## NbScN₂ in P6₃/mmc, #194, (101̄1)-oriented surface
r²SCAN results
surface energy: 2.57 J/m2

## Hf₂₂UMgO₂₄N₁₆ in P1, #1, (021)-oriented surface
r²SCAN results
remark: may be polar
surface energy: 1.26 J/m2